Compound  Space group  System  measured  Functional  Remark  Result
TiPt2CoSi4  Pm, #6  under uniaxial strain of +1.5% in the [010] direction  -  PBE  -  electronic DOS in a window of about ±0.2 eV centered on the Fermi energy 0.371 states/eV per atom; elastic strain energy 1.118 meV per atom; tension-positive uniaxial stress 1.907 GPa
TaSnSe4  -  atomically thin sheet, +3% uniaxial strain along the shortest lattice vector  -  r2SCAN  -  electronic DOS in a window of about ±0.2 eV centered on the Fermi energy 0.435 states/eV per atom
W3PtSi5  Imm2, #44  -  -  LDA  -  electronic DOS in a window of about ±0.2 eV centered on the Fermi energy 0.518 states/eV per atom
GeSiCSn  Cm, #8  +3% (001) biaxial strain  -  LDA  -  electronic DOS in a window of about ±0.2 eV centered on the Fermi energy 0.046 states/eV per atom; elastic strain energy 18.07 meV per atom; mean in-plane stress (negative in compression) 5.292 GPa
VHfTa2Si2  Amm2, #38  external pressure of 6 GPa  -  PBE  -  electronic DOS in a window of about ±0.2 eV centered on the Fermi energy 0.717 states/eV per atom
PdAu2Bi  P3m1, #156  external pressure of 8 GPa  -  PBEsol  -  electronic DOS in a window of about ±0.2 eV centered on the Fermi energy 0.328 states/eV per atom
PdNi3Ge2Si2  Pm, #6  +2% (001) biaxial strain  -  PBE  -  electronic DOS in a window of about ±0.2 eV centered on the Fermi energy 0.298 states/eV per atom; elastic strain energy 6.017 meV per atom; mean in-plane stress (negative in compression) 3.620 GPa
half-Heusler NiZnSb  -  under uniaxial strain of +0.5% in the [111] direction  -  PBEsol  -  electronic DOS in a window of about ±0.2 eV centered on the Fermi energy 0.372 states/eV per atom; Fermi-surface average of v_F 8.528 10⁵ m/s; elastic strain energy 0.128 meV per atom; tension-positive uniaxial stress 0.551 GPa
TiMo3N4  P-3m1, #164  -  -  LDA  -  electronic DOS in a window of about ±0.2 eV centered on the Fermi energy 0.404 states/eV per atom
corundum V2O3  -  -  -  PBE  doubtful  electronic DOS in a window of about ±0.2 eV centered on the Fermi energy 0.264 states/eV per atom; near-E_F spin polarization 30.08 %
B2 AlCo  Pm-3m, #221  -  -  PW91  -  electronic DOS in a window of about ±0.2 eV centered on the Fermi energy 0.447 states/eV per atom; Fermi-surface average of v_F 3.052 10⁵ m/s
epsilon-FeSi-type NiSi  -  -  -  PBE  -  electronic DOS in a window of about ±0.2 eV centered on the Fermi energy 0.342 states/eV per atom
PbReS2Se2  P3m1, #156  -  -  r²SCAN+rVV10  -  electronic DOS in a window of about ±0.2 eV centered on the Fermi energy 0.721 states/eV per atom
InBP2  P-4m2, #115  -  -  LDA (VWN)  -  electronic DOS in a window of about ±0.2 eV centered on the Fermi energy 0.068 states/eV per atom
Ti4NbN5  R-3m, #166  +1.6% uniaxial deformation along [0001], cell otherwise fixed  -  WC  -  electronic DOS in a window of about ±0.2 eV centered on the Fermi energy 0.425 states/eV per atom
MgLa2Ge2  P4/mbm, #127  under uniaxial strain of -3% in the [110] direction  -  r2SCAN  -  electronic DOS in a window of about ±0.2 eV centered on the Fermi energy 0.340 states/eV per atom
NiAs-type PdSb  -  -  -  r2SCAN  -  electronic DOS in a window of about ±0.2 eV centered on the Fermi energy 0.412 states/eV per atom; Fermi-surface average of v_F 8.701 10⁵ m/s
AuCu3-type YIn3  -  -  -  PW91  -  electronic DOS in a window of about ±0.2 eV centered on the Fermi energy 0.458 states/eV per atom; polycrystalline shear modulus in the Voigt-Reuss-Hill approximation 23.71 GPa; VRH-averaged elastic modulus E 62.11 GPa; elastic constant C11 84.54 GPa; elastic constant C12 39.42 GPa; elastic constant C44 24.51 GPa
SrHfZn2  P4/mmm, #123  under uniaxial strain of +2% in the [001] direction  -  PBE  -  electronic DOS in a window of about ±0.2 eV centered on the Fermi energy 0.596 states/eV per atom; elastic strain energy 1.317 meV per atom; tension-positive uniaxial stress 1.052 GPa
MoB2  P6/mmm  on the lattice of VB2  unstrained MoB2 (phase not stated): Young's modulus = 569 GPa  PBEsol  -  electronic DOS in a window of about ±0.2 eV centered on the Fermi energy 0.397 states/eV per atom; Fermi-surface average of v_F 7.481 10⁵ m/s; polycrystalline shear modulus in the Voigt-Reuss-Hill approximation 238.6 GPa; VRH-averaged elastic modulus E 618.7 GPa; elastic constant C11 811.9 GPa; elastic constant C12 304.8 GPa
Ca2SnSb  Amm2, #38  biaxially strained by +2.4% in the (010) plane, cell otherwise fixed  -  PBEsol  -  electronic DOS in a window of about ±0.2 eV centered on the Fermi energy 0.613 states/eV per atom; Fermi-surface average of v_F 4.766 10⁵ m/s; mean in-plane stress (negative in compression) 2.057 GPa
Pb2SnGe  P-4m2  -3% uniaxial strain along [110]  -  PBEsol  -  electronic DOS in a window of about ±0.2 eV centered on the Fermi energy 0.202 states/eV per atom; Fermi-surface average of v_F 6.881 10⁵ m/s; elastic strain energy 2.188 meV per atom; tension-positive uniaxial stress -0.726 GPa
ordered PtGe0.5Si0.5  Pmn21, #31  -1% (010) biaxial strain  -  PBEsol  -  electronic DOS in a window of about ±0.2 eV centered on the Fermi energy 0.244 states/eV per atom
IrCoAl2  P4/mmm, #123  -  -  WC  -  electronic DOS in a window of about ±0.2 eV centered on the Fermi energy 0.310 states/eV per atom; Fermi-surface average of v_F 3.961 10⁵ m/s; near-E_F spin polarization 19.08 %; largest atomic spin magnetic moment 0.265 μ_B
antiperovskite Mn3AlC  -  fixed Mn3GaC cell  unstrained Mn3AlC (perovskite type, Pm-3m): ordered moment = 1.25 μB (for Mn)  WC  -  electronic DOS in a window of about ±0.2 eV centered on the Fermi energy 0.722 states/eV per atom; near-E_F spin polarization -37.14 %; largest atomic spin magnetic moment 1.242 μ_B
CoFe  C2/m  +3% uniaxial strain along [010]  unstrained CoFe (CuZn type, Pm-3m): ordered moment = 3 μB (for Fe, ordered state)  PBE  -  electronic DOS in a window of about ±0.2 eV centered on the Fermi energy 0.878 states/eV per atom; near-E_F spin polarization -66.82 %; largest atomic spin magnetic moment 2.608 μ_B; elastic strain energy 7.231 meV per atom; tension-positive uniaxial stress 6.942 GPa
Zr5C3Si2  C2/m, #12  external pressure of 3 GPa  -  optB88-vdW  -  electronic DOS in a window of about ±0.2 eV centered on the Fermi energy 0.286 states/eV per atom
ordered Hf0.5Zr0.25Ti0.25N  P2/m, #10  -1.5% (001) biaxial strain  -  PBE  -  electronic DOS in a window of about ±0.2 eV centered on the Fermi energy 0.376 states/eV per atom
CrS2  Pnnm, #58  -  -  PBE  doubtful  electronic DOS in a window of about ±0.2 eV centered on the Fermi energy 0.421 states/eV per atom
NbRuAgAl  F-43m, #216  -  -  r²SCAN+rVV10  -  electronic DOS in a window of about ±0.2 eV centered on the Fermi energy 0.955 states/eV per atom; Fermi-surface average of v_F 2.575 10⁵ m/s
MgCu2ZnO4  Pm  -  -  PBEsol  -  electronic DOS in a window of about ±0.2 eV centered on the Fermi energy 0.769 states/eV per atom; near-E_F spin polarization -18.59 %; largest atomic spin magnetic moment 0.181 μ_B
MoCo2Al  Fm-3m, #225  under uniaxial strain of +3% in the [001] direction  -  PBE  -  electronic DOS in a window of about ±0.2 eV centered on the Fermi energy 0.925 states/eV per atom; Fermi-surface average of v_F 2.430 10⁵ m/s; near-E_F spin polarization 6.05 %; largest atomic spin magnetic moment 1.025 μ_B